DFT results

According to GGA-PBEsol, NbCu2 (P6/mmm) has a ΘD (elastic) of 440.4 K.

At the GGA-PBEsol level, BaPdZnAl (R3m) shows a ΘD (elastic) of 213.7 K.

At the GGA-PBEsol level, Ba2AgP (R-3m) shows a ΘD (elastic) of 162.4 K.

According to HSE, Ba2LaZrO6 (C2/m, monoclinic) has a ΘD (elastic) of 359.9 K.

At the SevenNet-l3i5 (machine-learned potential) level, K2CdFCl3 (Immm, orthorhombic) shows a ΘD (elastic) of 216.6 K.

At the GGA-PBEsol level, GaAlNSb (Pmc21, orthorhombic) shows a ΘD (elastic) of 333.4 K.

According to HSE, NbCu (P63/mmc, hexagonal) has a ΘD (elastic) of 304.1 K.

According to GGA-PBEsol, LaMnAsO6 (P312, trigonal) has a ΘD (elastic) of 489.7 K.